DFT results

We ran PBE on GeSi2O6 [C2] (+1.5% biaxial strain in the (010) plane) and found that its cell parameter a is 8.935 Å, its b-axis length is 4.977 Å, its c lattice constant is 5.669 Å, its volumetric mass density is 2.961 g cm⁻³, its average distance from each atom to its closest neighbor is 1.657 Å and its d_min(O–first shell) is 1.638 Å.